Calculated properties

InAs (indium(III) arsenide) (P6_3mc, #186), four-layer ABC-stacked (cubic) inclusion on (0001), for the pair of interfaces, repeat distance 57 Å
functional: HSE06 on r2SCAN geometries
remark: not checked against measurements; a shift away from the gap comes only from the repetition
calculated bandgap narrowing: 0.016 eV
valence band maximum relative to that of the perfect crystal: -0.007 eV
CBM shift relative to the perfect crystal: -0.023 eV

ZnSe (F-43m), intrinsic stacking fault on (111), repeated every 46 Å
functional: HSE06 on r2SCAN geometries
remark: a shift away from the gap comes only from the repetition
calculated bandgap narrowing: -0.003 eV
valence band maximum relative to that of the perfect crystal: 0.006 eV
CBM shift relative to the perfect crystal: 0.009 eV

C (carbon) (Fd-3m, #227), hexagonal stacking inclusion, four layers thick, on (111), for the pair of interfaces, repeat distance 51 Å
functional: r2SCAN
remark: not checked against measurements; a shift away from the gap comes only from the repetition
calculated bandgap narrowing: 0.075 eV
valence band maximum relative to that of the perfect crystal: 0.113 eV
CBM shift relative to the perfect crystal: 0.038 eV

ZnS (zinc(II) sulfide) (P6_3mc, #186), four-layer ABC-stacked (cubic) inclusion on (0001), for the pair of interfaces, repeat distance 56 Å
functional: TASK on r2SCAN geometries
remark: not checked against measurements
calculated bandgap narrowing: 0.044 eV
valence band maximum relative to that of the perfect crystal: 0.003 eV
CBM shift relative to the perfect crystal: -0.041 eV

ZnTe (zinc telluride) (F-43m, #216), anti-phase boundary on the (110) plane, offset in-plane from the ideal structure, fixed normal stress giving 3% compression along the normal, incl. work against it, fault separation d = 30 Å
functional: r2SCAN
remark: not checked against measurements
calculated bandgap narrowing: 0.979 eV
valence band maximum relative to that of the perfect crystal: 0.508 eV
CBM shift relative to the perfect crystal: -0.471 eV

GaAs (gallium(III) arsenide) (F-43m, #216), (110) antiphase domain boundary with a lateral shift, laterally translated relative to the ideal structure, repeat distance of 30 Å
functional: TASK on r2SCAN geometries
remark: not checked against measurements; a shift away from the gap comes only from the repetition
calculated bandgap narrowing: 0.149 eV
valence band maximum relative to that of the perfect crystal: 0.172 eV
CBM shift relative to the perfect crystal: 0.022 eV

AlN (aluminum nitride) (F-43m, #216), (111) coherent twin boundary, rotation twin, repeat distance 36 Å along the normal
functional: TASK on r2SCAN geometries
remark: not checked against measurements; a shift away from the gap comes only from the repetition
calculated bandgap narrowing: 0.016 eV
valence band maximum relative to that of the perfect crystal: 0.059 eV
CBM shift relative to the perfect crystal: 0.043 eV

Si (silicon) (Fd-3m, #227), (111) coherent twin boundary, 3% out-of-plane tensile strain, with work against the resulting constant stress counted in the energy, periodic array with 36 Å spacing
functional: r2SCAN
remark: not checked against measurements; a shift away from the gap comes only from the repetition
calculated bandgap narrowing: -0.032 eV
valence band maximum relative to that of the perfect crystal: 0.024 eV
CBM shift relative to the perfect crystal: 0.056 eV

SiC (silicon carbide) (P6_3mc, #186), I3 stacking fault, also called T2, on the (0001) plane, with a periodicity of 50 Å
functional: HSE06 on r2SCAN geometries
remark: a shift away from the gap comes only from the repetition
calculated bandgap narrowing: -0.010 eV
valence band maximum relative to that of the perfect crystal: 0.035 eV
CBM shift relative to the perfect crystal: 0.044 eV

InN (P63mc), inclusion of four cubically stacked layers on (0001), both faces together, repeated every 57 Å
functional: TASK on r2SCAN geometries
remark: not checked against measurements
calculated bandgap narrowing: 0.191 eV
valence band maximum relative to that of the perfect crystal: 0.117 eV
CBM shift relative to the perfect crystal: -0.074 eV

BeSe (beryllium selenide) (F-43m, #216), hexagonal stacking inclusion, four layers thick, on (111), for the pair of interfaces, repeat distance 57 Å
functional: r2SCAN
remark: not checked against measurements; a shift away from the gap comes only from the repetition
calculated bandgap narrowing: 0.000 eV
valence band maximum relative to that of the perfect crystal: 0.037 eV
CBM shift relative to the perfect crystal: 0.037 eV

AlAs (aluminum arsenide) (F-43m, #216), intrinsic SF on (111), with a periodicity of 46 Å
functional: r2SCAN
remark: not checked against measurements; a shift away from the gap comes only from the repetition
calculated bandgap narrowing: -0.009 eV
valence band maximum relative to that of the perfect crystal: 0.024 eV
CBM shift relative to the perfect crystal: 0.033 eV

AlSb (F-43m), intrinsic stacking fault on (111), repeated every 50 Å
functional: HSE06 on r2SCAN geometries
calculated bandgap narrowing: 0.030 eV
valence band maximum relative to that of the perfect crystal: 0.025 eV
CBM shift relative to the perfect crystal: -0.005 eV
calculated reference band gap, defect-free bulk: 1.767 eV

BeTe (F-43m), shifted antiphase boundary on (110), after sliding sideways from the ideal structure, repeated every 30 Å
functional: HSE06 on r2SCAN geometries
remark: not checked against measurements
calculated bandgap narrowing: 0.103 eV
valence band maximum relative to that of the perfect crystal: 0.070 eV
CBM shift relative to the perfect crystal: -0.033 eV
calculated reference band gap, defect-free bulk: 2.690 eV

GaP (gallium(III) phosphide) (P6_3mc, #186), growth-type intrinsic stacking fault (I1) on (0001), with a periodicity of 48 Å
functional: r2SCAN
remark: not checked against measurements; a shift away from the gap comes only from the repetition
calculated bandgap narrowing: -0.014 eV
valence band maximum relative to that of the perfect crystal: -0.005 eV
CBM shift relative to the perfect crystal: 0.009 eV

CdTe (F-43m), extrinsic stacking fault on (111), repeated every 49 Å
functional: TASK on r2SCAN geometries
remark: not checked against measurements; a shift away from the gap comes only from the repetition
calculated bandgap narrowing: -0.006 eV
valence band maximum relative to that of the perfect crystal: 0.003 eV
CBM shift relative to the perfect crystal: 0.009 eV

GaN (P63mc), inversion domain boundary of the type IDB* on (10-10), under 2% compressive biaxial strain in the plane, repeated every 31 Å
functional: HSE06 on r2SCAN geometries
remark: not checked against measurements; a shift away from the gap comes only from the repetition
calculated bandgap narrowing: -0.011 eV
valence band maximum relative to that of the perfect crystal: -0.006 eV
CBM shift relative to the perfect crystal: 0.005 eV

BN (P63mc), inversion domain boundary of the type IDB* on (10-10), repeated every 31 Å
functional: HSE06 on r2SCAN geometries
remark: not checked against measurements
calculated bandgap narrowing: 0.009 eV
valence band maximum relative to that of the perfect crystal: 0.005 eV
CBM shift relative to the perfect crystal: -0.004 eV
calculated reference band gap, defect-free bulk: 6.521 eV

AlP (aluminium phosphide) (F-43m, #216), (111) extrinsic stacking fault, with a periodicity of 51 Å
functional: HSE06 on r2SCAN geometries
remark: a shift away from the gap comes only from the repetition
calculated bandgap narrowing: -0.012 eV
valence band maximum relative to that of the perfect crystal: 0.023 eV
CBM shift relative to the perfect crystal: 0.036 eV

BAs (boron arsenide) (F-43m, #216), (111) coherent twin boundary, rotational twin, in-plane biaxial tension, ε = +2%, periodic array with 36 Å spacing
functional: r2SCAN
remark: not checked against measurements; a shift away from the gap comes only from the repetition
calculated bandgap narrowing: -0.031 eV
valence band maximum relative to that of the perfect crystal: -0.009 eV
CBM shift relative to the perfect crystal: 0.022 eV

CdSe (cadmium selenide) (F-43m, #216), twinned slab bounded by two (111) twin boundaries three interplanar spacings apart, for the pair of interfaces, repeat distance 53 Å
functional: r2SCAN
remark: not checked against measurements; a shift away from the gap comes only from the repetition
calculated bandgap narrowing: -0.005 eV
valence band maximum relative to that of the perfect crystal: 0.004 eV
CBM shift relative to the perfect crystal: 0.008 eV

Ge (germanium) (Fd-3m, #227), (111) coherent twin boundary, with a periodicity of 36 Å
functional: TASK on r2SCAN geometries
remark: not checked against measurements
calculated bandgap narrowing: 0.040 eV
valence band maximum relative to that of the perfect crystal: 0.019 eV
CBM shift relative to the perfect crystal: -0.022 eV

ZnO (zinc(II) oxide) (P6_3mc, #186), IDB* configuration of the (10-10) inversion domain boundary, 3% out-of-plane tensile strain, with work against the resulting constant stress counted in the energy, periodic array with 32 Å spacing
functional: TASK on r2SCAN geometries
remark: not checked against measurements; a shift away from the gap comes only from the repetition
calculated bandgap narrowing: 0.010 eV
valence band maximum relative to that of the perfect crystal: 0.023 eV
CBM shift relative to the perfect crystal: 0.013 eV

GaSb (F-43m), twin lamella three spacings thick on (111), both faces together, repeated every 53 Å
functional: HSE06 on r2SCAN geometries
remark: not checked against measurements; a shift away from the gap comes only from the repetition
calculated bandgap narrowing: -0.001 eV
valence band maximum relative to that of the perfect crystal: 0.011 eV
CBM shift relative to the perfect crystal: 0.012 eV